PBEsol+DMFT run on half-Heusler TmNiSb(110) surface, d_slab = 4.4 Å finished: largest long-lived d-shell local moment in the paramagnetic state = 0.046 Bohr magnetons, maximum short-time (τ = 0) d-shell moment = 0.961 Bohr magnetons, mass enhancement m*/m = 1.083
PBEsol+DMFT run on Ta2VPd9 (P4/mmm) (remark: not the ground state) finished: largest long-lived d-shell local moment in the paramagnetic state = 3.075 Bohr magnetons, maximum short-time (τ = 0) d-shell moment = 3.264 Bohr magnetons
PBEsol+DMFT run on TaV3Te8 (P-6m2), neutral V interstitial, 36-atom cell finished: largest long-lived d-shell local moment in the paramagnetic state = 2.772 Bohr magnetons, maximum short-time (τ = 0) d-shell moment = 3.026 Bohr magnetons
PBEsol+DMFT run on CoPt6Sn (P4/mmm) finished: largest long-lived d-shell local moment in the paramagnetic state = 1.827 Bohr magnetons, maximum short-time (τ = 0) d-shell moment = 1.986 Bohr magnetons
PBEsol+DMFT run on rhombohedral Mn₃Ge₂ (R3̄m) finished: largest long-lived d-shell local moment in the paramagnetic state = 2.286 Bohr magnetons, maximum short-time (τ = 0) d-shell moment = 2.850 Bohr magnetons
PBEsol+DMFT run on tetragonal MnFePtNi₃(110) surface (P4mm), d_slab = 5.6 Å finished: largest long-lived d-shell local moment in the paramagnetic state = 3.921 Bohr magnetons, maximum short-time (τ = 0) d-shell moment = 4.005 Bohr magnetons
PBEsol+DMFT run on tetragonal FeAlGe (P4₂/mmc) finished: largest long-lived d-shell local moment in the paramagnetic state = 0.286 Bohr magnetons, maximum short-time (τ = 0) d-shell moment = 1.670 Bohr magnetons
PBEsol+DMFT run on monoclinic molybdenum tetrabromide (C2/m) finished: largest long-lived d-shell local moment in the paramagnetic state = 0.807 Bohr magnetons, maximum short-time (τ = 0) d-shell moment = 1.883 Bohr magnetons
PBEsol+DMFT run on orthorhombic NiHfAs₂ (Pnma) finished: largest long-lived d-shell local moment in the paramagnetic state = 0.048 Bohr magnetons, maximum short-time (τ = 0) d-shell moment = 1.002 Bohr magnetons, mass enhancement m*/m = 1.102
PBEsol+DMFT run on rhombohedral Cr₃N₂ (R3̄c) finished: largest long-lived d-shell local moment in the paramagnetic state = 0.398 Bohr magnetons, maximum short-time (τ = 0) d-shell moment = 2.002 Bohr magnetons
PBEsol+DMFT run on TaCo3 (I4/mmm) finished: largest long-lived d-shell local moment in the paramagnetic state = 0.437 Bohr magnetons, maximum short-time (τ = 0) d-shell moment = 1.491 Bohr magnetons
PBEsol+DMFT run on tetragonal LiMnSb (P4/nmm), neutral Sb self-interstitial, 24-atom host supercell finished: largest long-lived d-shell local moment in the paramagnetic state = 4.687 Bohr magnetons, maximum short-time (τ = 0) d-shell moment = 4.722 Bohr magnetons